When oxygen vacancy with 2 incorporated hydrogen atoms near the interface of amorphous Al₂O₃ on amorphous SiO₂ (0.6 Å into the a-Al₂O₃ from interface 1) is calculated with TASK (remark: one site in one model; includes a wider rearrangement of the stack; the same calculation in HSE06 missed its lab check), the transition level above valence band of amorphous Al2O3 (+2/0) is 2.17 eV.